Computed values

Co<sub>5</sub>Cu<sub>2</sub> [Immm]
functional: r²SCAN
magnetization M: 1.31 μB per atom

hexagonal Laves phase Mn2Co3Ge [P63/mmc], -1.5% biaxial strain in the (11-20) plane, other dimensions held
functional: GGA-PBEsol
magnetization M: 1.58 μB per atom

CuCr<sub>2</sub>SnO<sub>6</sub> [R3]
functional: GGA-PBEsol
magnetization M: 0.50 μB per atom

Mo<sub>2</sub>IrCo<sub>5</sub> [Amm2]
functional: GGA-PBEsol
magnetization M: 0.19 μB per atom

NaCrS2 [P-3m1]
functional: r2SCAN+SOC
magnetization M: 0.75 μB per atom

RuFe2ZnC [P4/mmm], at 5 GPa
functional: r²SCAN
magnetization M: 0.88 μB per atom

VSn<sub>2</sub>S<sub>2</sub>Te<sub>2</sub>Se<sub>2</sub> [C2/m]
functional: PBEsol+SOC
magnetization M: 0.10 μB per atom

WCoNi2Ge2 [P4mm]
functional: optPBE-vdW
magnetization M: 0.15 μB per atom